Relaxed structures from a DFT study of Bi on Ge's site at the 90° Shockley partial in Ge (Fd-3m)

They can include metastable forms and reference structures, such as a clean host or a free molecule. Learned potentials proposed many of the starting structures, and made any amorphous part.

The defect in the dipole's cell (BiGe575, charge +1), relaxed in r2SCAN:
576
Lattice="19.6782 -19.7375 0.0104 21.9969 19.7375 -0.0297 0 0 16.0607" pbc="T T T"
Ge 20.504 -16.855 0.016
Ge 22.785 -16.019 0.014
Ge 15.736 -13.562 0.013
Ge 22.693 -13.562 0.01
Ge 18.054 -12.736 0.014
Ge 24.972 -12.698 0.007
Ge 11.009 -10.293 0.017
Ge 18.02 -10.269 0.01
Ge 24.944 -10.256 0.004
Ge 20.341 -9.451 0.008
Ge 20.369 -6.989 0.008
Ge 27.263 -7.003 0.003
Ge 15.731 -6.16 0.001
Ge 22.693 -6.165 0.006
Ge 29.567 -6.2 0.025
Ge 8.613 -6.143 0.009
Ge 36.348 -3.798 -0.003
Ge 15.831 -3.691 0.001
Ge 22.782 -3.702 0.011
Ge 3.831 -2.877 0.021
Ge 18.203 -2.878 0.001
Ge 25.106 -2.87 0.011
Ge 18.519 -0.426 0.008
Ge 1.129 0.416 0.032
Ge 20.852 0.421 -0.011
Ge 35.529 2.824 0.007
Ge 7.672 2.914 -0.004
Ge 21.151 2.873 0
Ge 14.358 3.015 0.016
Ge 30.622 3.598 0.045
Ge 23.497 3.707 -0.001
Ge 37.831 3.71 -0.003
Ge 16.66 3.764 0.003
Ge 30.651 6.099 0.016
Ge 16.722 6.199 0.006
Ge 23.609 6.168 -0.002
Ge 33.001 6.94 -0.01
Ge 19.027 7.006 -0.002
Ge 25.95 6.98 0.001
Ge 12.17 9.433 0.002
Ge 25.982 9.449 -0.003
Ge 19.049 9.454 0.002
Ge 14.462 10.25 0.024
Ge 21.352 10.283 -0.007
Ge 28.316 10.263 0.01
Ge 21.318 12.739 -0.008
Ge 28.29 12.741 -0.005
Ge 16.727 13.505 -0.013
Ge 23.621 13.566 -0.011
Ge 23.526 16.026 -0.012
Ge 18.914 16.837 -0.009
Ge 29.628 -3.754 0.077
Ge 3.495 -0.414 0.082
Ge 7.949 0.447 0.072
Ge 14.439 12.685 0.061
Ge 31.931 -2.97 0.161
Ge 13.924 0.639 0.274
Ge 32.49 -0.629 0.692
Ge 11.605 0.645 1.304
Ge 34.801 -0.627 1.728
Ge 11.043 2.997 1.841
Ge 12.198 -6.082 1.943
Ge 12.232 -3.578 1.874
Ge 24.333 0.413 1.939
Ge 8.716 7.061 1.937
Ge 17.049 -16.852 2.023
Ge 19.342 -16.013 2.025
Ge 19.235 -13.557 2.019
Ge 26.123 -13.53 1.999
Ge 14.506 -12.793 2.019
Ge 21.537 -12.732 2.015
Ge 14.501 -10.297 2.011
Ge 21.501 -10.275 2.011
Ge 28.377 -10.255 1.984
Ge 16.84 -9.464 2.02
Ge 30.69 -9.502 2.003
Ge 9.84 -9.434 2.026
Ge 23.804 -9.441 2.013
Ge 30.688 -7.082 2.012
Ge 16.872 -6.984 2.022
Ge 23.829 -6.989 2.011
Ge 9.844 -6.925 2.012
Ge 19.216 -6.17 2.017
Ge 26.138 -6.169 2.007
Ge 5.036 -3.687 2.034
Ge 19.316 -3.703 2.022
Ge 26.231 -3.715 2.006
Ge 35.23 -3.016 2.013
Ge 21.661 -2.871 2.014
Ge 7.357 -2.827 2.043
Ge 14.675 -2.818 1.985
Ge 21.961 -0.417 1.99
Ge 28.809 -0.44 1.965
Ge 17.49 0.424 2.037
Ge 39.373 0.422 1.989
Ge 4.263 2.886 2.015
Ge 17.718 2.88 2.014
Ge 24.655 2.867 1.994
Ge 34.176 3.536 2.002
Ge 20.039 3.707 2.009
Ge 27.047 3.661 1.994
Ge 6.508 3.766 1.98
Ge 13.274 3.888 2
Ge 27.126 6.14 1.998
Ge 34.161 6.057 1.994
Ge 20.146 6.164 2.006
Ge 13.304 6.292 2.016
Ge 29.49 6.928 2.04
Ge 15.61 7.032 2.015
Ge 22.464 6.998 2.004
Ge 29.508 9.432 2.015
Ge 15.615 9.459 2.027
Ge 22.5 9.459 2.003
Ge 17.907 10.279 2.01
Ge 24.82 10.285 2.001
Ge 17.87 12.722 2.01
Ge 24.796 12.75 2
Ge 20.157 13.556 2.002
Ge 27.117 13.582 2.003
Ge 20.063 16.006 1.997
Ge 22.339 16.849 1.995
Ge 22.021 19.31 2.004
Ge 32.972 -6.28 2.103
Ge 28.541 -2.902 2.063
Ge 15.177 -0.388 2.083
Ge 4.67 0.435 2.088
Ge 31.714 2.771 2.117
Ge 32.964 -3.857 2.166
Ge 7.084 -0.356 2.197
Ge 31.102 0.364 2.42
Ge 11.741 -0.36 3.607
Ge 35.766 0.356 3.83
Ge 11.13 -2.767 3.91
Ge 38.18 -0.438 3.937
Ge 27.658 0.394 3.938
Ge 9.887 3.85 3.861
Ge 9.873 6.272 3.921
Ge 20.514 -16.85 4.032
Ge 22.792 -16.01 4.032
Ge 15.728 -13.582 4.021
Ge 22.69 -13.56 4.023
Ge 18.048 -12.75 4.023
Ge 24.977 -12.73 4.016
Ge 11.007 -10.301 4.028
Ge 18.02 -10.284 4.021
Ge 24.937 -10.287 4.014
Ge 20.342 -9.461 4.019
Ge 27.23 -9.47 3.997
Ge 13.335 -9.428 4.009
Ge 20.372 -7 4.018
Ge 27.233 -7.042 4.008
Ge 13.349 -6.924 3.985
Ge 29.542 -6.309 4.012
Ge 22.691 -6.166 4.015
Ge 8.683 -6.054 4.031
Ge 15.711 -6.131 4.026
Ge 29.576 -3.904 4.023
Ge 36.342 -3.772 4.045
Ge 22.793 -3.709 4.011
Ge 15.781 -3.65 4.034
Ge 8.67 -3.533 4.024
Ge 3.805 -2.886 4.032
Ge 18.172 -2.862 4.028
Ge 25.114 -2.881 4.005
Ge 3.477 -0.423 4.037
Ge 25.346 -0.424 3.983
Ge 1.151 0.426 4.012
Ge 20.867 0.42 4.032
Ge 28.162 2.824 4.035
Ge 35.49 2.827 3.982
Ge 14.297 2.899 3.981
Ge 21.162 2.874 4.013
Ge 7.621 3.014 4.014
Ge 16.607 3.709 4.018
Ge 23.51 3.705 4.001
Ge 37.812 3.687 3.99
Ge 16.701 6.163 4.02
Ge 23.62 6.172 4.005
Ge 32.999 6.927 4.012
Ge 19.01 6.983 4.012
Ge 25.963 6.992 4
Ge 12.161 7.066 4.014
Ge 19.04 9.433 4.011
Ge 12.155 9.485 4.021
Ge 26.001 9.469 4.003
Ge 14.467 10.243 4.041
Ge 21.342 10.271 4.012
Ge 28.34 10.299 4.013
Ge 21.309 12.727 4.009
Ge 28.339 12.795 4.005
Ge 16.722 13.523 4.025
Ge 23.611 13.555 4.006
Ge 23.51 16.011 4
Ge 18.908 16.849 4
Ge 18.496 -0.41 4.085
Ge 14.036 0.44 4.063
Ge 30.607 3.583 4.15
Ge 30.644 6.087 4.081
Ge 14.452 12.665 4.076
Ge 31.802 -2.999 4.182
Ge 8.049 0.626 4.3
Ge 31.24 -0.647 4.72
Ge 10.359 0.636 5.341
Ge 28.917 -0.637 5.742
Ge 39.353 0.412 5.943
Ge 10.922 2.977 5.869
Ge 17.019 -16.863 6.033
Ge 19.322 -16.028 6.037
Ge 19.223 -13.568 6.035
Ge 26.122 -13.514 6.038
Ge 14.554 -12.74 6.028
Ge 21.528 -12.744 6.032
Ge 14.526 -10.262 6.014
Ge 21.489 -10.287 6.03
Ge 28.385 -10.265 5.998
Ge 23.793 -9.461 6.021
Ge 30.684 -9.469 6.035
Ge 9.838 -9.441 6.037
Ge 16.859 -9.448 6.025
Ge 16.887 -6.979 6.022
Ge 23.81 -7.013 6.022
Ge 30.683 -7.046 6.042
Ge 9.844 -6.936 6.034
Ge 19.228 -6.168 6.023
Ge 26.115 -6.206 6.011
Ge 12.192 -6.091 6.01
Ge 26.174 -3.77 6.014
Ge 5.018 -3.709 6.029
Ge 19.33 -3.706 6.02
Ge 12.219 -3.589 5.985
Ge 28.475 -3.016 5.979
Ge 21.672 -2.871 6.013
Ge 35.177 -2.918 6.028
Ge 7.319 -2.823 6.02
Ge 21.978 -0.419 6.031
Ge 34.898 -0.45 5.953
Ge 24.31 0.43 6.008
Ge 4.269 2.899 6.028
Ge 17.705 2.873 6.028
Ge 24.631 2.883 6.019
Ge 13.234 3.733 5.995
Ge 20.036 3.699 6.019
Ge 27 3.705 6.012
Ge 34.317 3.669 6.026
Ge 6.52 3.79 6.042
Ge 34.231 6.145 6.015
Ge 13.271 6.176 6.001
Ge 20.143 6.16 6.02
Ge 27.107 6.171 6.017
Ge 8.732 7.04 5.955
Ge 15.575 6.986 6.027
Ge 22.467 6.986 6.015
Ge 15.598 9.426 6.042
Ge 22.5 9.448 6.016
Ge 29.498 9.457 6.03
Ge 17.898 10.245 6.019
Ge 24.821 10.27 6.015
Ge 17.874 12.687 6.015
Ge 24.791 12.736 6.011
Ge 20.152 13.556 6.014
Ge 27.109 13.563 6.012
Ge 20.068 16.014 6.007
Ge 22.347 16.853 6.007
Ge 22.041 19.319 5.982
Ge 32.979 -6.267 6.088
Ge 32.961 -3.845 6.138
Ge 14.63 -2.817 6.068
Ge 6.803 -0.385 6.129
Ge 4.501 0.432 6.069
Ge 17.319 0.429 6.095
Ge 31.993 2.808 6.136
Ge 29.464 6.97 6.052
Ge 14.893 -0.35 6.203
Ge 32.62 0.395 6.428
Ge 10.228 -0.392 7.62
Ge 27.929 0.38 7.821
Ge 10.851 -2.804 7.916
Ge 36.044 0.385 7.925
Ge 9.889 3.835 7.91
Ge 20.504 -16.856 8.046
Ge 22.785 -16.019 8.044
Ge 15.735 -13.563 8.043
Ge 22.693 -13.562 8.04
Ge 18.054 -12.737 8.044
Ge 24.972 -12.698 8.036
Ge 11.008 -10.293 8.047
Ge 18.019 -10.27 8.039
Ge 24.944 -10.256 8.032
Ge 13.345 -9.453 8.024
Ge 20.341 -9.452 8.036
Ge 27.247 -9.444 8.005
Ge 13.377 -6.966 8.001
Ge 20.369 -6.99 8.037
Ge 27.262 -7.004 8.015
Ge 15.731 -6.16 8.032
Ge 22.692 -6.165 8.029
Ge 29.566 -6.2 8.04
Ge 8.613 -6.143 8.04
Ge 29.623 -3.752 7.999
Ge 36.344 -3.798 7.999
Ge 8.529 -3.668 8.029
Ge 15.831 -3.691 8.033
Ge 22.778 -3.703 8.024
Ge 18.202 -2.879 8.031
Ge 25.101 -2.87 8
Ge 18.519 -0.426 8.039
Ge 25.509 -0.425 7.952
Ge 38.347 -0.435 7.986
Ge 20.853 0.421 8.018
Ge 28.204 2.841 7.974
Ge 35.528 2.823 8.034
Ge 7.672 2.914 8.025
Ge 21.151 2.873 8.031
Ge 14.359 3.015 8.046
Ge 23.497 3.707 8.028
Ge 37.83 3.709 8.027
Ge 16.66 3.763 8.033
Ge 30.651 6.097 8.043
Ge 16.722 6.199 8.035
Ge 23.609 6.168 8.029
Ge 9.866 6.255 7.963
Ge 33 6.94 8.019
Ge 12.168 7.016 8.002
Ge 19.027 7.006 8.028
Ge 25.95 6.981 8.031
Ge 12.17 9.433 8
Ge 25.982 9.449 8.028
Ge 19.049 9.454 8.031
Ge 21.352 10.282 8.023
Ge 28.316 10.263 8.04
Ge 21.318 12.739 8.021
Ge 28.29 12.741 8.026
Ge 16.727 13.505 8.014
Ge 23.621 13.566 8.02
Ge 23.526 16.026 8.018
Ge 18.911 16.837 8.011
Ge 3.831 -2.877 8.052
Ge 3.495 -0.414 8.112
Ge 1.129 0.416 8.062
Ge 7.95 0.447 8.102
Ge 30.621 3.596 8.064
Ge 14.462 10.249 8.051
Ge 14.439 12.683 8.081
Ge 31.925 -2.971 8.174
Ge 13.925 0.639 8.305
Ge 32.491 -0.633 8.708
Ge 11.605 0.645 9.334
Ge 34.8 -0.63 9.755
Ge 12.233 -3.578 9.905
Ge 28.44 -2.806 9.88
Ge 11.043 2.997 9.871
Ge 19.233 -13.558 10.048
Ge 26.121 -13.534 10.028
Ge 14.507 -12.793 10.049
Ge 21.536 -12.734 10.045
Ge 14.502 -10.296 10.041
Ge 21.499 -10.277 10.04
Ge 28.375 -10.261 10.008
Ge 16.841 -9.464 10.05
Ge 30.7 -9.539 10.015
Ge 23.802 -9.445 10.04
Ge 30.71 -7.124 9.995
Ge 23.825 -6.991 10.039
Ge 9.844 -6.925 10.043
Ge 19.218 -6.17 10.047
Ge 26.139 -6.177 10.02
Ge 12.198 -6.082 9.973
Ge 26.178 -3.719 10.014
Ge 35.256 -3.016 10.026
Ge 21.669 -2.872 10.037
Ge 14.677 -2.817 10.017
Ge 21.963 -0.418 10.019
Ge 28.795 -0.369 9.969
Ge 24.334 0.414 9.963
Ge 39.37 0.421 10.018
Ge 4.262 2.883 10.045
Ge 17.718 2.881 10.045
Ge 24.656 2.867 10.023
Ge 34.178 3.537 10.03
Ge 20.04 3.707 10.04
Ge 27.05 3.655 10.016
Ge 6.507 3.763 10.01
Ge 13.273 3.892 10.027
Ge 27.128 6.136 10.026
Ge 34.161 6.058 10.023
Ge 20.146 6.164 10.037
Ge 13.301 6.295 10.039
Ge 15.609 7.03 10.043
Ge 22.465 6.997 10.035
Ge 8.715 7.055 9.966
Ge 29.508 9.43 10.045
Ge 22.5 9.458 10.034
Ge 17.906 10.279 10.038
Ge 24.821 10.283 10.033
Ge 17.87 12.722 10.036
Ge 24.796 12.749 10.031
Ge 20.156 13.555 10.03
Ge 27.116 13.581 10.034
Ge 20.057 16.005 10.022
Ge 22.334 16.847 10.023
Ge 22.018 19.309 10.033
Ge 17.047 -16.853 10.053
Ge 19.341 -16.015 10.055
Ge 9.84 -9.435 10.056
Ge 16.873 -6.984 10.052
Ge 32.983 -6.292 10.137
Ge 5.035 -3.688 10.065
Ge 19.321 -3.703 10.05
Ge 7.356 -2.827 10.074
Ge 15.177 -0.387 10.115
Ge 4.669 0.433 10.119
Ge 17.491 0.424 10.068
Ge 31.714 2.782 10.142
Ge 29.491 6.926 10.068
Ge 15.615 9.457 10.054
Ge 32.998 -3.866 10.153
Ge 7.084 -0.357 10.227
Ge 31.106 0.374 10.431
Ge 11.741 -0.359 11.638
Ge 11.13 -2.766 11.94
Ge 35.764 0.355 11.86
Ge 9.886 3.848 11.892
Ge 24.97 -12.746 12.047
Ge 24.919 -10.307 12.045
Ge 20.342 -9.462 12.049
Ge 27.212 -9.507 12.027
Ge 13.336 -9.428 12.04
Ge 27.183 -7.082 12.038
Ge 20.373 -7 12.048
Ge 13.351 -6.923 12.016
Ge 29.544 -6.567 12.045
Ge 22.693 -6.167 12.046
Bi 29.569 -3.92 12.038
Ge 22.792 -3.71 12.042
Ge 25.112 -2.871 12.036
Ge 25.341 -0.415 12.014
Ge 38.179 -0.439 11.967
Ge 1.149 0.423 12.042
Ge 27.653 0.4 11.972
Ge 35.488 2.827 12.012
Ge 14.294 2.904 12.011
Ge 21.164 2.873 12.044
Ge 7.62 3.013 12.045
Ge 16.606 3.71 12.048
Ge 23.512 3.703 12.032
Ge 37.811 3.686 12.021
Ge 23.621 6.17 12.036
Ge 9.872 6.271 11.951
Ge 33.001 6.928 12.042
Ge 19.008 6.983 12.043
Ge 25.966 6.985 12.031
Ge 12.162 7.059 12.044
Ge 19.038 9.434 12.041
Ge 26.002 9.464 12.034
Ge 21.34 10.271 12.042
Ge 28.341 10.297 12.044
Ge 21.308 12.728 12.039
Ge 28.338 12.793 12.036
Ge 23.609 13.554 12.036
Ge 23.505 16.011 12.03
Ge 18.909 16.848 12.03
Ge 20.51 -16.854 12.062
Ge 22.788 -16.016 12.062
Ge 15.728 -13.582 12.052
Ge 22.683 -13.568 12.054
Ge 18.048 -12.751 12.054
Ge 11.007 -10.3 12.058
Ge 18.02 -10.284 12.052
Ge 8.683 -6.055 12.061
Ge 15.713 -6.131 12.057
Ge 36.343 -3.773 12.076
Ge 15.786 -3.649 12.064
Ge 8.67 -3.534 12.054
Ge 3.801 -2.888 12.062
Ge 18.179 -2.863 12.059
Ge 3.476 -0.424 12.067
Ge 18.498 -0.41 12.116
Ge 14.034 0.443 12.093
Ge 20.87 0.419 12.063
Ge 28.164 2.83 12.067
Ge 30.645 6.088 12.112
Ge 16.699 6.163 12.05
Ge 12.158 9.478 12.051
Ge 14.47 10.234 12.071
Ge 14.462 12.656 12.107
Ge 16.728 13.523 12.056
Ge 32.012 -2.891 12.215
Ge 30.611 3.584 12.182
Ge 8.049 0.625 12.33
Ge 31.253 -0.599 12.754
Ge 10.359 0.636 13.372
Ge 28.922 -0.593 13.795
Ge 10.921 2.977 13.901
Ge 14.528 -10.26 14.045
Ge 28.382 -10.271 14.034
Ge 12.192 -6.091 14.04
Ge 12.22 -3.588 14.015
Ge 7.318 -2.824 14.05
Ge 34.902 -0.448 13.987
Ge 24.313 0.43 14.047
Ge 39.352 0.411 13.974
Ge 13.232 3.736 14.028
Ge 20.036 3.699 14.048
Ge 34.233 6.149 14.046
Ge 13.269 6.18 14.037
Ge 20.143 6.16 14.049
Ge 8.731 7.035 13.987
Ge 22.467 6.986 14.045
Ge 22.499 9.448 14.046
Ge 24.821 10.268 14.044
Ge 17.874 12.688 14.049
Ge 24.79 12.734 14.04
Ge 20.152 13.556 14.045
Ge 27.108 13.562 14.042
Ge 20.064 16.014 14.042
Ge 22.344 16.852 14.039
Ge 22.04 19.318 14.013
Ge 17.018 -16.863 14.064
Ge 19.321 -16.029 14.067
Ge 19.222 -13.569 14.066
Ge 26.12 -13.518 14.07
Ge 14.556 -12.738 14.059
Ge 21.527 -12.746 14.063
Ge 21.488 -10.288 14.061
Ge 23.792 -9.464 14.054
Ge 30.694 -9.505 14.084
Ge 9.838 -9.442 14.068
Ge 16.861 -9.447 14.056
Ge 30.705 -7.088 14.119
Ge 16.889 -6.978 14.052
Ge 23.808 -7.014 14.055
Ge 9.844 -6.937 14.065
Ge 32.991 -6.273 14.115
Ge 19.231 -6.167 14.054
Ge 26.118 -6.213 14.058
Ge 26.131 -3.773 14.062
Ge 5.017 -3.71 14.058
Ge 19.337 -3.706 14.053
Ge 21.682 -2.871 14.052
Ge 35.207 -2.917 14.078
Ge 14.631 -2.816 14.097
Ge 21.98 -0.419 14.064
Ge 4.5 0.43 14.099
Ge 17.319 0.429 14.125
Ge 4.268 2.896 14.059
Ge 17.705 2.873 14.058
Ge 24.633 2.882 14.052
Ge 27.005 3.696 14.053
Ge 34.321 3.674 14.058
Ge 6.519 3.787 14.073
Ge 27.11 6.165 14.052
Ge 15.575 6.985 14.059
Ge 29.465 6.968 14.085
Ge 15.597 9.425 14.077
Ge 29.498 9.456 14.06
Ge 17.898 10.246 14.051
Ge 32.996 -3.85 14.207
Ge 28.393 -2.924 14.212
Ge 6.803 -0.386 14.16
Ge 14.893 -0.349 14.233
Ge 31.995 2.82 14.175
Ge 32.631 0.414 14.482
Ge 10.228 -0.392 15.65
Ge 10.851 -2.804 15.946
Ge 27.937 0.375 15.902
Ge 9.889 3.835 15.942
Ge 27.247 -9.443 16.041
Ge 13.377 -6.965 16.031
Ge 25.513 -0.426 15.99
Ge 38.35 -0.434 16.019
Ge 36.048 0.387 15.96
Ge 28.207 2.838 16.024
Ge 9.866 6.256 15.997
Ge 12.168 7.016 16.045
Ge 13.346 -9.453 16.055
Ge 8.528 -3.668 16.058
